Relaxed structures from a DFT study of an N vacancy near the interface of amorphous Al2O3 on amorphous Si3N4

They can include metastable forms and reference structures, such as a clean host or a free molecule. Learned potentials proposed many of the starting structures, and made any amorphous part.

A periodic cell (Al52N71O78Si54, charge +1), relaxed in HSE06:
255
Lattice="11 0 0 0 11 0 0 0 22.616" pbc="T T T"
Si 0.886 6.199 0.14
Si 5.834 1.141 0.224
N 6.618 2.679 0.21
O 0.12 4.739 0.242
N 4.531 4.853 0.276
N 10.729 1.922 0.402
N 0.122 10.227 0.446
O 0.012 7.513 0.515
Si 6.003 4.199 0.741
Si 10.134 8.879 0.712
N 2.28 3.231 0.788
Al 2.008 9.904 0.764
Al 8.796 2.349 0.931
O 8.607 0.554 1.114
Si 3.162 1.748 1.073
N 2.199 6.044 1.202
N 1.955 0.625 1.347
Si 3.152 4.623 1.268
Si 3.327 7.327 1.421
N 6.892 9.154 1.395
Si 0.284 0.653 1.503
N 8.796 5.981 1.644
N 6.067 0.605 1.818
N 2.504 8.691 2.035
Si 7.486 10.71 1.99
N 6.427 4.641 2.338
N 9.514 8.955 2.275
N 4.727 7.007 2.403
N 4.016 1.892 2.559
Si 8.136 4.713 2.639
Si 8.752 7.411 2.623
Si 5.898 8.35 2.551
N 8.847 3.142 2.676
N 3.657 4.513 2.979
N 10.893 0.337 3.14
Si 4.888 0.417 3.051
Si 5.104 5.457 3.159
N 4.844 9.59 3.156
N 7.179 7.449 3.349
Si 3.192 9.318 3.471
Si 9.685 10.122 3.575
N 8.081 10.775 3.642
Si 3.342 2.967 3.711
N 1.594 2.621 3.947
N 2.822 10.992 3.898
Si 1.294 0.883 4.04
N 9.726 7.057 3.956
Si 8.789 3.053 4.424
N 8.438 4.926 4.435
N 5.594 0.733 4.557
Si 10.196 5.62 4.728
Si 7.235 6.399 4.713
N 5.705 5.628 4.787
Si 7.191 0.405 4.985
Si 0.613 3.602 5.026
N 2.736 8.831 5.123
N 10.059 9.448 5.131
N 7.646 2.168 5.304
N 3.962 2.787 5.339
N 10.175 2.802 5.49
Si 9.462 7.864 5.472
Si 2.686 10.53 5.588
N 1.127 0.28 5.665
Si 4.865 1.4 5.901
N 7.759 7.43 5.959
N 10.346 6.578 6.177
N 7.201 10.272 6.335
Si 10.862 10.406 6.339
Si 5.19 5.53 6.419
N 1.445 3.813 6.498
Si 2.965 7.864 6.488
N 3.783 0.298 6.619
Si 3.129 3.46 6.684
N 4.639 7.245 6.702
Si 7.159 2.898 6.824
N 9.713 0.496 7.013
N 3.765 4.964 7.028
Si 7.25 8.622 7.059
N 6.022 1.641 7.186
Si 10.014 2.152 7.186
N 1.862 6.756 7.241
N 6.271 4.385 7.258
Si 8.344 10.681 7.549
Si 0.195 6.499 7.599
N 0.463 9.426 7.601
N 8.79 9.009 7.707
N 8.61 2.879 7.825
N 3.213 8.993 7.843
N 3.44 2.539 8.105
Si 3.51 0.845 8.22
Si 0.849 3.942 8.165
Si 2.944 5.849 8.245
Si 4.582 8.002 8.235
N 0.254 2.379 8.45
N 10.672 5.082 8.5
N 6.222 8.389 8.531
Si 10.178 8.877 8.617
Si 1.837 9.652 8.629
N 2.032 0.323 8.815
Si 6.249 1.119 8.829
N 7.601 0.057 9.048
Si 6.035 4.076 9.038
N 10.686 7.378 8.965
N 2.139 4.614 9.064
N 4.75 0.508 9.376
N 3.839 6.882 9.376
Si 8.283 3.251 9.491
N 6.694 2.56 9.565
Si 3.248 3.437 9.587
N 7.502 4.819 9.586
Si 1.181 1.536 9.682
N 4.655 4.313 9.99
Si 10.571 6.059 9.972
N 9.933 9.814 9.966
Si 6.213 8.436 10.273
N 1.613 9.148 10.258
Si 8.39 10.332 10.427
N 2.325 2.462 10.622
Al 3.084 8.125 10.686
N 9.347 3.078 10.822
O 6.299 6.751 10.842
N 4.714 9.109 10.792
Si 7.665 5.749 10.908
O 9.201 6.229 10.918
Si 4.577 10.849 10.94
N 0.275 0.845 10.979
Al 4.575 5.811 11.039
Si 0.313 10.055 10.957
O 0.708 5.934 11.077
N 7.488 9.047 11.19
Si 9.838 1.603 11.567
N 8.651 0.438 11.662
O 3.246 0.118 11.901
O 3.445 6.91 11.933
N 5.676 0.422 12.123
Al 2.648 1.763 12.304
Al 9.226 3.995 12.437
O 7.673 4.983 12.44
O 10.993 9.592 12.424
O 4.967 5.178 12.801
Al 0.94 5.807 12.774
Al 7.359 0.311 12.887
Al 7.314 8.464 12.971
O 3.989 2.77 13.077
O 9.805 2.324 13.18
O 10.57 4.704 13.258
Al 5.342 1.753 13.427
O 1.994 4.454 13.352
Al 4.775 10.233 13.412
O 6.172 7.245 13.469
Al 4.308 7.252 13.468
O 1.43 1.714 13.707
O 1.137 7.195 13.718
Al 9.941 9.726 13.717
Al 6.496 5.499 13.82
O 8.884 8.271 13.806
O 7.078 1.78 13.916
Al 0.643 3.373 13.922
Al 3.687 4.409 13.939
O 3.937 8.861 13.892
O 6.626 9.849 13.892
O 8.745 10.912 14.247
O 4.48 0.586 14.482
Al 8.802 1.714 14.837
O 3.824 6.172 14.781
O 0.279 9.864 14.891
Al 0.998 0.538 15.047
Al 0.886 8.201 15.027
O 7.864 5.975 15.087
O 5.959 4.287 15.152
Al 8.82 7.426 15.405
O 8.749 3.427 15.486
Al 7.475 10.266 15.558
O 10.503 1.262 15.707
O 0.557 3.575 15.695
O 3.391 3.685 15.659
O 10.53 7.396 15.963
O 2.334 0.132 16.109
Al 4.255 0.265 16.202
Al 7.467 4.575 16.183
Al 3.108 6.766 16.243
O 2.204 8.284 16.198
O 8.104 8.773 16.334
O 8.165 0.869 16.425
O 6.03 10.692 16.438
Al 4.954 3.466 16.5
Al 10.066 3.577 16.646
O 1.758 5.687 16.6
Al 1.98 3.936 16.693
O 4.884 1.765 16.885
Al 0.171 6.292 17.186
Al 6.616 1.302 17.286
O 9.784 5.19 17.349
Al 2.327 9.723 17.266
Al 9.911 0.811 17.353
O 6.822 3.191 17.351
O 6.798 5.673 17.57
O 3.977 10.12 17.594
O 4.151 6.823 17.659
O 9.595 2.49 17.962
O 4.554 4.157 18.091
O 9.549 10.197 18.06
Al 5.847 6.97 18.235
Al 8.197 8.957 18.221
O 1.506 3.423 18.317
O 6.357 8.607 18.305
O 0.477 0.803 18.366
O 1.326 9.266 18.596
Al 5.412 10.102 18.633
Al 6.312 4.318 18.736
O 6.705 0.382 18.837
O 0.806 6.437 18.809
O 8.962 7.445 18.82
Al 3.655 6.233 19.301
Al 10.96 10.28 19.273
Al 1.478 1.909 19.415
Al 9.186 5.763 19.355
Al 9.211 3.147 19.521
Al 4.012 3.376 19.644
O 7.914 4.46 19.602
O 3.266 1.796 19.7
O 10.342 4.465 19.77
O 5.363 6.169 19.848
Al 1.099 4.803 19.907
Al 1.265 7.825 19.851
O 2.944 4.798 19.975
O 3.075 7.731 20.002
O 7.997 9.444 20.09
O 5.696 3.428 20.19
O 4.516 10.17 20.166
Al 7.896 0.282 20.293
O 8.116 2.076 20.357
O 10.856 8.78 20.406
O 9.789 0.252 20.456
Al 9.204 8.175 20.597
O 1.413 0.531 20.708
O 1.042 3.143 20.916
Al 3.328 0.354 20.962
O 9.088 6.443 21.073
Al 7.219 3.396 21.203
O 1.143 6.31 21.156
Al 4.099 8.712 21.179
O 5.911 8.105 21.479
Al 10.943 0.505 21.691
O 6.748 0.067 21.803
Al 5.336 6.348 21.837
O 2.882 9.778 21.905
O 6.841 5.267 22.216
Al 7.059 9.245 22.186
O 8.793 3.72 22.264
O 8.865 8.765 22.289
N 4.185 1.212 22.414
Al 8.723 5.469 22.495
O 3.921 7.45 22.497
Si 0.788 3.252 22.562

A periodic cell (Al52N71O78Si54, charge +1), relaxed in HSE06:
255
Lattice="11 0 0 0 11 0 0 0 22.616" pbc="T T T"
Si 0.814 6.204 0.123
Si 5.752 1.147 0.227
N 6.537 2.69 0.175
O 0.038 4.75 0.229
N 4.393 4.842 0.232
N 10.652 1.93 0.403
O 10.957 7.525 0.488
N 0.07 10.244 0.46
Si 5.864 4.197 0.689
Si 10.083 8.885 0.703
N 2.174 3.225 0.823
Al 1.956 9.935 0.805
Al 8.663 2.383 0.855
O 8.538 0.581 1.09
Si 3.085 1.765 1.129
N 2.114 6.057 1.197
Si 3.042 4.623 1.278
N 6.844 9.181 1.345
Si 3.252 7.331 1.396
N 1.88 0.64 1.465
Si 0.196 0.669 1.524
N 8.666 6.035 1.577
N 5.995 0.621 1.821
N 2.483 8.707 2.041
Si 7.423 10.728 1.968
N 6.238 4.681 2.279
N 9.493 8.92 2.278
N 4.644 7.032 2.38
N 8.622 3.24 2.513
Si 7.919 4.804 2.53
Si 5.867 8.364 2.498
N 3.955 1.925 2.604
Si 8.712 7.403 2.624
N 3.514 4.518 3.001
Si 4.837 0.429 3.095
N 10.867 0.29 3.169
Si 4.948 5.476 3.15
N 4.885 9.585 3.192
N 7.118 7.484 3.306
Si 3.249 9.238 3.476
Si 9.658 10.081 3.573
N 8.067 10.754 3.606
Si 3.259 2.963 3.786
N 2.944 10.925 3.905
Si 1.368 0.727 3.991
N 9.678 6.994 3.967
N 1.583 2.429 4.16
Si 8.745 3.265 4.212
N 8.124 5.024 4.332
N 5.672 0.837 4.537
N 10.297 3.935 4.732
Si 7.059 6.471 4.665
Si 9.817 5.545 4.826
N 5.541 5.695 4.764
Si 7.264 0.448 4.959
N 2.798 8.753 5.119
N 10.046 9.396 5.123
N 7.944 2.188 5.27
N 3.995 2.831 5.378
Si 0.527 2.99 5.487
Si 9.421 7.833 5.483
N 1.201 0.109 5.626
Si 2.794 10.451 5.608
Si 4.933 1.451 5.903
N 7.684 7.448 5.918
N 10.233 6.487 6.218
N 7.27 10.301 6.312
Si 10.915 10.304 6.324
Si 5.206 5.509 6.432
Si 2.972 7.793 6.497
N 3.872 0.3 6.609
N 1.5 3.793 6.634
N 4.654 7.214 6.725
Si 7.351 2.904 6.792
Si 3.182 3.457 6.754
N 9.823 0.423 7.045
Si 7.25 8.644 7.041
N 6.166 1.664 7.125
N 3.833 4.94 7.143
N 6.375 4.383 7.205
Si 10.261 2.035 7.305
N 1.855 6.693 7.27
Si 8.416 10.657 7.537
Si 0.169 6.412 7.606
N 0.503 9.348 7.604
N 8.812 8.965 7.68
N 8.797 2.859 7.801
N 3.228 8.97 7.814
N 3.543 2.506 8.145
Si 3.584 0.811 8.222
Si 4.601 7.993 8.234
Si 0.935 3.885 8.317
Si 2.962 5.83 8.312
N 6.234 8.412 8.517
N 10.74 5.021 8.585
Si 10.195 8.839 8.607
Si 1.866 9.611 8.632
N 0.362 2.326 8.664
N 2.121 0.273 8.849
Si 6.346 1.13 8.784
N 7.678 0.053 9.031
Si 6.144 4.084 8.998
N 10.644 7.324 8.955
N 2.229 4.578 9.186
N 4.855 0.495 9.348
N 3.868 6.892 9.398
N 6.814 2.57 9.501
Si 8.41 3.258 9.46
Si 3.375 3.398 9.637
N 7.614 4.828 9.553
Si 1.319 1.467 9.802
N 9.985 9.821 9.932
N 4.78 4.309 9.99
Si 10.616 6.049 10.016
Si 6.256 8.435 10.258
N 1.642 9.102 10.26
Si 8.447 10.329 10.42
N 2.489 2.39 10.685
Al 3.132 8.124 10.71
N 9.416 3.051 10.835
O 6.355 6.743 10.822
N 4.767 9.114 10.807
Si 7.715 5.731 10.905
Si 4.664 10.86 10.921
Al 4.629 5.803 11.049
O 9.26 6.183 10.991
Si 0.342 9.992 10.972
N 0.376 0.783 11.079
O 0.773 5.984 11.102
N 7.533 9.046 11.169
Si 9.914 1.582 11.592
N 8.727 0.409 11.677
O 3.497 6.911 11.945
O 3.341 0.063 11.952
N 5.735 0.469 12.1
Al 2.727 1.726 12.383
Al 9.26 3.993 12.432
O 7.682 4.949 12.429
O 10.961 9.433 12.391
O 4.988 5.159 12.793
Al 0.976 5.804 12.798
Al 7.398 0.313 12.878
Al 7.312 8.469 12.954
O 4.037 2.773 13.115
O 9.864 2.321 13.197
O 10.595 4.709 13.261
Al 5.399 1.764 13.44
O 2.017 4.436 13.354
Al 4.732 10.261 13.35
O 6.181 7.24 13.452
Al 4.325 7.271 13.486
O 1.469 1.705 13.742
Al 9.932 9.718 13.684
Al 6.503 5.488 13.803
O 1.206 7.17 13.763
O 8.868 8.27 13.807
O 7.125 1.784 13.915
Al 0.657 3.363 13.926
Al 3.71 4.41 13.948
O 3.955 8.877 13.913
O 6.631 9.86 13.855
O 8.758 10.908 14.254
O 4.485 0.596 14.458
O 3.844 6.173 14.784
O 0.283 9.88 14.844
Al 8.813 1.713 14.851
Al 0.878 8.217 15.019
Al 0.991 0.542 15.067
O 5.942 4.269 15.132
O 7.849 5.967 15.081
Al 8.796 7.427 15.4
O 8.741 3.43 15.491
Al 7.463 10.263 15.53
O 10.495 1.259 15.727
O 0.541 3.575 15.697
O 3.369 3.687 15.657
O 10.511 7.417 15.946
O 2.327 0.126 16.116
Al 4.25 0.246 16.177
Al 7.441 4.567 16.172
Al 3.08 6.772 16.221
O 2.179 8.293 16.207
O 8.071 8.772 16.328
O 8.152 0.873 16.428
O 6.021 10.7 16.394
Al 4.928 3.451 16.487
O 1.735 5.692 16.587
Al 10.053 3.595 16.655
Al 1.963 3.942 16.695
O 4.853 1.752 16.876
Al 0.152 6.309 17.167
Al 6.585 1.29 17.267
O 6.782 3.189 17.334
O 9.755 5.217 17.335
Al 2.316 9.725 17.277
Al 9.87 0.828 17.366
O 6.749 5.678 17.552
O 4.105 6.839 17.65
O 3.972 10.111 17.587
O 9.563 2.513 17.97
O 4.505 4.157 18.066
O 9.498 10.21 18.07
Al 5.798 6.976 18.223
Al 8.144 8.972 18.206
O 1.46 3.435 18.316
O 6.31 8.615 18.306
O 0.428 0.819 18.386
O 1.289 9.293 18.597
Al 6.259 4.319 18.709
Al 5.363 10.102 18.669
O 6.656 0.377 18.825
O 0.783 6.459 18.789
O 8.919 7.47 18.802
Al 9.126 5.782 19.32
Al 3.591 6.264 19.284
Al 10.911 10.293 19.274
Al 1.42 1.93 19.431
Al 9.163 3.17 19.529
Al 3.949 3.396 19.62
O 7.857 4.473 19.574
O 3.205 1.816 19.714
O 10.29 4.498 19.753
O 5.297 6.183 19.835
Al 1.214 7.843 19.842
Al 1.047 4.824 19.897
O 2.89 4.821 19.951
O 3.021 7.761 19.995
O 7.922 9.452 20.105
O 5.633 3.436 20.161
O 4.443 10.199 20.181
Al 7.837 0.297 20.286
O 8.051 2.085 20.33
O 10.806 8.794 20.397
O 9.726 0.257 20.461
Al 9.153 8.193 20.586
O 1.352 0.558 20.737
O 0.975 3.164 20.917
Al 3.256 0.382 20.984
O 9.006 6.463 21.04
O 1.083 6.318 21.141
Al 7.14 3.405 21.166
Al 4.027 8.739 21.189
O 5.83 8.122 21.47
Al 10.871 0.512 21.701
O 6.668 0.09 21.786
Al 5.243 6.359 21.806
O 2.82 9.806 21.936
Al 7.008 9.262 22.139
O 8.716 3.744 22.179
O 6.731 5.267 22.184
O 8.823 8.787 22.274
Al 8.623 5.489 22.445
N 4.092 1.228 22.454
O 3.835 7.45 22.471
Si 0.705 3.261 22.564

A periodic cell (Al52N71O78Si54, net moment 1 μB), relaxed in HSE06:
255
Lattice="11 0 0 0 11 0 0 0 22.616" pbc="T T T"
Si 0.871 6.19 0.137
Si 5.815 1.127 0.225
N 6.574 2.667 0.185
O 0.114 4.726 0.231
N 4.482 4.842 0.226
N 10.72 1.908 0.401
O 10.988 7.499 0.502
N 0.103 10.21 0.453
Si 5.947 4.181 0.71
Si 10.109 8.863 0.725
N 2.264 3.216 0.784
Al 1.993 9.891 0.775
Al 8.8 2.355 0.959
O 8.594 0.55 1.109
Si 3.147 1.735 1.082
N 2.186 6.047 1.194
N 1.938 0.613 1.347
Si 3.128 4.617 1.258
Si 3.327 7.324 1.427
N 6.885 9.151 1.417
Si 0.267 0.638 1.512
N 8.74 5.957 1.627
N 6.052 0.596 1.817
N 2.51 8.688 2.046
Si 7.477 10.712 1.998
N 6.352 4.627 2.286
N 9.517 8.907 2.294
N 4.732 7.004 2.392
N 4.008 1.884 2.561
Si 8.052 4.693 2.649
Si 5.926 8.328 2.59
N 8.829 3.149 2.663
Si 8.785 7.337 2.655
N 3.629 4.506 2.962
N 10.89 0.31 3.146
Si 4.883 0.407 3.064
Si 5.075 5.45 3.157
N 4.86 9.574 3.186
N 7.21 7.429 3.39
Si 3.207 9.305 3.487
Si 9.673 10.09 3.585
N 8.079 10.766 3.637
Si 3.333 2.963 3.712
N 2.832 10.983 3.897
Si 1.29 0.876 4.043
N 1.601 2.603 3.964
N 9.781 6.933 3.955
Si 8.771 3.186 4.436
N 8.159 4.854 4.378
N 5.611 0.746 4.556
Si 0.154 6.071 4.588
Si 7.248 6.303 4.724
N 5.624 5.68 4.782
Si 7.217 0.425 4.984
Si 0.637 3.654 5.026
N 2.759 8.832 5.147
N 10.035 9.401 5.13
N 7.688 2.166 5.309
N 3.979 2.805 5.339
Si 9.479 7.764 5.442
N 10.181 2.89 5.494
Si 2.692 10.534 5.589
N 1.122 0.252 5.657
Si 4.88 1.414 5.896
N 7.811 7.353 5.992
N 10.616 6.738 6.141
N 7.219 10.261 6.327
Si 10.851 10.376 6.325
Si 5.193 5.543 6.415
N 1.479 3.81 6.515
Si 3.01 7.875 6.515
N 3.786 0.318 6.612
Si 3.153 3.47 6.694
N 4.673 7.258 6.73
Si 7.18 2.903 6.806
N 9.725 0.505 6.993
Si 7.295 8.602 7.045
N 3.794 4.967 7.068
N 6.038 1.647 7.183
Si 10.023 2.176 7.152
N 6.286 4.391 7.248
N 1.94 6.78 7.322
Si 8.352 10.69 7.543
Si 0.272 6.564 7.637
N 0.481 9.437 7.613
N 8.795 9.027 7.744
N 8.618 2.876 7.83
N 3.254 9.016 7.871
N 3.469 2.546 8.117
Si 3.523 0.853 8.216
Si 0.867 3.962 8.16
Si 2.994 5.845 8.294
Si 4.617 8.016 8.257
N 0.257 2.402 8.455
N 10.704 5.126 8.485
N 6.257 8.396 8.542
Si 10.193 8.899 8.626
Si 1.858 9.667 8.633
N 2.045 0.339 8.818
Si 6.265 1.134 8.823
Si 6.046 4.087 9.023
N 10.708 7.409 9.005
N 7.62 0.081 9.051
N 2.155 4.616 9.091
N 4.767 0.51 9.369
N 3.885 6.895 9.412
Si 8.29 3.254 9.485
N 6.697 2.574 9.57
Si 3.269 3.44 9.597
N 7.514 4.828 9.581
Si 1.19 1.556 9.674
N 4.673 4.329 9.993
Si 10.587 6.065 9.974
N 9.959 9.845 9.972
Si 6.246 8.449 10.275
N 1.642 9.171 10.271
Si 8.412 10.353 10.424
N 2.35 2.457 10.63
Al 3.113 8.145 10.695
N 9.353 3.088 10.824
N 4.749 9.123 10.818
Si 7.677 5.75 10.907
O 9.219 6.212 10.932
O 6.327 6.766 10.861
Si 4.606 10.863 10.932
N 0.3 0.867 10.989
Al 4.593 5.83 11.042
Si 0.337 10.076 10.962
O 0.72 5.931 11.086
N 7.516 9.065 11.194
Si 9.857 1.618 11.569
N 8.673 0.451 11.671
O 3.281 0.108 11.928
O 3.46 6.929 11.947
N 5.695 0.452 12.113
Al 2.658 1.76 12.309
Al 9.236 4.015 12.429
O 7.676 4.986 12.443
O 0.017 9.611 12.431
O 4.974 5.182 12.803
Al 0.944 5.811 12.782
Al 7.368 0.318 12.882
Al 7.314 8.475 12.967
O 3.995 2.778 13.078
O 9.833 2.341 13.185
O 10.569 4.72 13.269
Al 5.357 1.768 13.425
O 1.991 4.452 13.355
Al 4.747 10.257 13.378
Al 4.315 7.272 13.481
O 6.176 7.254 13.482
O 1.439 1.71 13.713
O 1.14 7.199 13.726
Al 9.943 9.733 13.708
Al 6.498 5.503 13.818
O 8.887 8.277 13.803
O 7.091 1.787 13.919
Al 0.632 3.367 13.915
Al 3.687 4.414 13.934
O 3.945 8.879 13.912
O 6.627 9.862 13.879
O 8.75 10.916 14.249
O 4.483 0.6 14.472
Al 8.802 1.715 14.842
O 3.822 6.179 14.78
O 0.273 9.867 14.897
Al 0.997 0.538 15.05
Al 0.878 8.204 15.033
O 5.96 4.286 15.147
O 7.866 5.974 15.086
Al 8.816 7.429 15.4
O 8.75 3.425 15.492
Al 7.471 10.267 15.546
O 10.502 1.262 15.711
O 0.555 3.569 15.689
O 3.391 3.689 15.654
O 10.523 7.398 15.965
O 2.336 0.128 16.106
Al 4.258 0.258 16.189
Al 7.468 4.572 16.181
Al 3.097 6.765 16.239
O 2.196 8.285 16.203
O 8.096 8.774 16.327
O 8.164 0.867 16.428
O 6.028 10.696 16.419
Al 4.952 3.461 16.495
O 1.748 5.684 16.59
Al 10.07 3.57 16.651
Al 1.977 3.933 16.687
O 4.874 1.761 16.883
Al 0.162 6.288 17.185
Al 6.607 1.294 17.284
O 6.81 3.186 17.343
O 9.779 5.184 17.338
Al 2.326 9.724 17.27
Al 9.906 0.807 17.355
O 6.787 5.668 17.562
O 3.98 10.115 17.588
O 4.139 6.82 17.653
O 9.593 2.487 17.968
O 9.554 10.187 18.048
O 4.54 4.154 18.082
Al 5.836 6.966 18.229
Al 8.194 8.953 18.216
O 1.494 3.415 18.306
O 6.346 8.603 18.295
O 0.472 0.798 18.364
O 1.328 9.268 18.603
Al 5.4 10.092 18.646
Al 6.299 4.314 18.731
O 6.686 0.372 18.833
O 0.811 6.435 18.801
O 8.954 7.433 18.809
Al 3.643 6.226 19.293
Al 10.954 10.276 19.276
Al 1.462 1.907 19.419
Al 9.164 5.759 19.362
Al 9.201 3.142 19.529
Al 3.999 3.368 19.637
O 7.902 4.451 19.589
O 3.248 1.79 19.701
O 10.33 4.469 19.762
O 5.352 6.163 19.835
Al 1.087 4.803 19.909
Al 1.257 7.819 19.854
O 2.929 4.79 19.962
O 3.068 7.722 20
O 7.998 9.439 20.058
O 5.683 3.413 20.17
O 4.493 10.162 20.168
Al 7.882 0.268 20.296
O 8.095 2.062 20.338
O 10.841 8.769 20.397
O 9.778 0.244 20.454
Al 9.187 8.171 20.598
O 1.393 0.522 20.708
O 1.024 3.135 20.908
Al 3.302 0.343 20.97
O 9.057 6.438 21.072
Al 7.2 3.377 21.199
O 1.129 6.305 21.15
Al 4.082 8.706 21.185
O 5.902 8.099 21.478
Al 10.924 0.489 21.701
O 6.732 0.044 21.8
Al 5.313 6.339 21.836
O 2.852 9.762 21.902
O 8.773 3.703 22.243
O 6.806 5.242 22.182
Al 7.037 9.23 22.225
O 8.846 8.77 22.283
N 4.163 1.188 22.418
Al 8.677 5.453 22.495
O 3.908 7.449 22.495
Si 0.776 3.237 22.561
